First-principles data

Q: What does DFT (LDA) give for cubic InSnSb [#216] (on the lattice of InSnBi)?
A: The average DOS within approximately ±0.2 eV of the Fermi level is 0.402 states/eV per atom and the mean Fermi speed is 6.436 10⁵ m/s.

Task: estimate the DFT (r2SCAN) result for Fr2TlGaCl6 [Fm-3m].
Answer: enthalpy of formation -1.7 eV atom⁻¹